Calculated properties

PBEsol run on Sc4AgZn2Al (space group C2) finished: density of states within about 0.4 eV of the Fermi energy = 0.808 states/eV per atom, configurational energy (R-3m ordering taken as zero) = 0.548 meV atom⁻¹